Crystal  System  Functional  Remark  Result
the reaction SiN(C(CH3)(NCH3))(CH3)* → Me-amd* + Si* on Ni-terminated δ-Ni2Si(100) (axes b < a < c)  Me-amd: N,N'-dimethylacetamidinate  RPBE//rev-vdW-DF2  the surface itself rearranges  reaction barrier measured from the adsorbed reactant 0.92 eV
dissociation of adsorbed Zn(C2H5)F into adsorbed Zn(C2H5) and F on Ru(0001)  -  r2SCAN+rVV10//rev-vdW-DF2  the same calculation in rev-vdW-DF2 missed its lab check  reaction barrier measured from the adsorbed reactant 0.15 eV; apparent activation barrier, referenced to the gas-phase reactant -1.71 eV
the reaction Ti(N(CH3)2)(Cp)* → Ti(N(CH3)2)* + (Cp)* on Al-terminated Al3Ti(110)  -  rev-vdW-DF2  this method missed its lab check; the program warned about an electronic state  reaction barrier measured from the adsorbed reactant 2.28 eV
the reaction TiN* → Ti* + N* on N/Ti-terminated TiN(100)  -  rev-vdW-DF2  this method missed its lab check  reaction barrier measured from the adsorbed reactant 3.08 eV